Calculated properties

Calculations on Ba₂H₆Zn (space group Fmmm) with HSEsol yield a calculated electronic band gap of 2.5 eV.
Calculations on CHfNZr (space group P4mm) with DFT-r2SCAN yield a length of lattice vector a of 3.263 Å and a c-axis lattice parameter of 13.87 Å.
Calculations on Si replacing Ge (Si_Ge) (4-fold site) in CuGe₂Zr (space group P4/nmm) (1 out of 16) with HSEsol yield an electronic DOS in a window of about ±0.4 eV centered on the Fermi energy of 0.305 states/eV per atom.
With DFT-r2SCAN, we obtain for Bi replacing Sn (Bi_Sn) in GeLi₂S₄Sn (space group Cm) (1 out of 4) a calculated maximum bandgap in the neighbourhood of the Fermi energy of 1.167 eV and a calculated occupied-unoccupied gap of 0.000 eV.
With DFT-r2SCAN, we obtain for As replacing Al (As_Al) in 3R-copper aluminum dioxide (1 out of 7) a substitutional energy of 7.6 eV.
With DFT-PBEsol, we obtain for a neutral vacancy on the O sublattice (V_O) (site 3 of 8) in ordered Hf₀.₂₅Ti₀.₇₅O₂ (space group Cm) (36-site supercell) (remark: doubtful: the moment doesn't fit the electron count, so bands are partly filled on this k-mesh) a calculated maximum bandgap in the neighbourhood of the Fermi energy of 2.483 eV and a calculated occupied-unoccupied gap of 0.000 eV.
Calculations on Ni substituting for Co (site 3 of 3) in TaCo3 (space group I4/mmm) (1 in 24) with DFT (LDA) yield an electronic DOS in a window of about ±0.4 eV centered on the Fermi energy of 1.308 states/eV per atom.
Calculations on a neutral vacancy on the Al sublattice (V_Al) in Al₂NbPd₉ (space group P4/mmm) (48-site supercell) with DFT-r2SCAN yield a mean radial shift ⟨Δr⟩ of the defect's first neighbours (negative if inward) of 0.020 Å and a greatest distance moved by any host atom of 0.129 Å.
Calculations on Co₄NiRu (010) (space group Amm2) (7.5 Å thin film) with DFT-PBEsol yield a magnetic moment per atom of 1.3 μB per atom.
Calculations on a neutral O vacancy (site 1 of 3) in BaMnO3 (space group R3m) (30-atom cell, from the pure elements) with DFT-r2SCAN yield an energy of formation of 3.4 eV.
Calculations on Ni substituting for Fe in FeAl6 (space group Cmcm) (1 in 4) with DFT-PBEsol yield an electronic DOS in a window of about ±0.4 eV centered on the Fermi energy of 0.391 states/eV per atom.
With DFT-r2SCAN, we obtain for Ca₂Cu₉Sr (100) (space group C2/m) (8.4 Å thin film) an E_vac − E_F of 3.3 eV.
With PET-OMAD-S (machine-learned potential), we obtain for Si replacing Ga (Si_Ga) in CGa₆Nb₁₀ (space group P3̄1m) (1 out of 12) a substitutional energy of -0.9 eV.
Calculations on Co₇Ni₄Ru (space group P3m1) with r²SCAN-L (remark: doubtful: it includes the strain energy of another functional's geometry) yield a ΔH_f of 0.1 eV per atom.
With SG4, we obtain for a neutral V-on-Pt antisite (site 1 of 2) in VWPt6 (space group P-6m2) (24-atom cell) an electronic DOS in a window of about ±0.4 eV centered on the Fermi energy of 0.885 states/eV per atom.
With r²SCAN+rVV10, we obtain for FeRuSc₁₀ (space group P1̄) a mean atomic volume of 22 Å3/atom.